DFT results

1. hexagonal GeSb₄Te₇ [P-3m1], Sb-site Cd (site 1 of 2), 1 in 16: LDA (remark: doubtful: it includes the strain energy of another functional's geometry) ΔE_sub -0.28 eV
2. Ba₂HfSe₄ [P2₁/m], Hf-site Lu, 1 in 4: PBEsol (remark: doubtful) ΔE_sub 0.66 eV
3. WSi7C8 [Pm], Ge substituting for C (site 2 of 8), 1 in 16: OFR2 (remark: doubtful: it includes the strain energy of another functional's geometry) ΔE_sub 3.81 eV
4. AuAgS₄ [P2/c], S-site Se (site 1 of 2), 1 in 16: r2SCAN ΔE_sub 0.03 eV
5. Zr4RhGe [I422], Hf substituting for Zr, 1 in 16: BEEF-vdW (remark: doubtful: it includes the strain energy of another functional's geometry) ΔE_sub 0.08 eV
6. K₃BAs₂ [C2/c], As-site Te, 1 in 8: r2SCAN+D3(BJ)-ATM (remark: doubtful: it includes the strain energy of another functional's geometry) ΔE_sub 0.56 eV
7. LiLa₂FeO₆ [R-3], Fe-site Be, 1 in 4: r2SCAN+rVV10 (remark: not the ground state; doubtful: the cell isn't fully relaxed) ΔE_sub 3.12 eV
8. BaMgAu₂Ga [I-4m2], Au-site In, 1 in 10: r2SCAN+SOC (remark: doubtful: it includes the strain energy of another functional's geometry) ΔE_sub 0.66 eV